r2SCAN meta-GGA predicts that NbLaO4 (space group Cmc21) has a mass per unit volume of 5.98 g cm⁻³, an energy relative to competing phases of 33 meV/atom and an E_coh per atom of 7.01 eV atom⁻¹. As measured, NbLaO4 (monoclinic, C2/c) has a density of 5.906 g/cm³ (powder, X-ray density, XRD unit cell).

HSE06 hybrid DFT predicts that cubic PbCsCl3 (space group Pm-3m) has a calculated E_gap of 2.6 eV.